Calculations on NaCuUSe3 in Cmcm with r2SCAN shifted to the HSE06 gap yield a calculated E_onset − Eg of 0.37 eV, an E_onset (direct absorption, α = 10/μm) of 2.46 eV, an optical absorption coefficient for vertical transitions at a wavelength of 589 nm of 0.00 per μm and an ideal solar cell efficiency for a 0.5 μm thick absorber with direct absorption only of 13.4 %.

Calculations on monoclinic CoPd3Se8 in C2/m with r2SCAN+rVV10 yield a formation energy of -0.33 eV per atom.